Simulation summary

compound & space group & theory & result \\
\hline
SrCa5Ge2O2 & #139 & HSE & heat of formation -1.6 eV/atom \\
ScIn5N6 & #156 & GGA-PBEsol & G_Hill 52.22 GPa; Young's modulus (Voigt–Reuss–Hill average) 139.1 GPa; elastic modulus C11 218.6 GPa; elastic modulus C12 111.9 GPa; elastic modulus C13 94.87 GPa \\